Computed values

* ordered Hf$_{0.5}$Zr$_{0.5}$O$_2$ (P2$_1$), interstitial Li, an ordered alloy, with the pure elements as reservoirs: r2SCAN with HSE06 band edges (remark: a lower state may be missing; not checked against measurements) formation energy with the Fermi level at midgap -0.56 eV, equilibrium charge state for a mid-gap Fermi level 1 e
* cubic ordered Ga$_{0.75}$Al$_{0.25}$P (P$\bar{4}$3m), Rh at the Ga position, an ordered alloy, with the pure elements as reservoirs: hybrid DFT (HSE06) (remark: a hybrid suits this metal reservoir poorly; not checked against measurements) formation energy with the Fermi level at midgap 1.57 eV, equilibrium charge state for a mid-gap Fermi level -1 e, formation energy at the VBM for charge state +2 1.01 eV, formation energy at the VBM for charge state -1 2.72 eV, formation energy at the VBM for charge state -2 4.74 eV